Calculations on monoclinic Nb3SeS8 in C2/m, no. 12 with r²SCAN+D3(BJ) (remark: doubtful: the cell and its end members may not have kept one structure) yield an energy of mixing from SeS2 and NbS2 in the C2 structure of 113.1 meV/atom.

Calculations on NbSeS4 in C2/c with HSE06+D3(BJ) (remark: doubtful: the cell and its end members may not have kept one structure) yield an energy of mixing from SeS2 and NbS2 in the C2 structure of 174.3 meV/atom.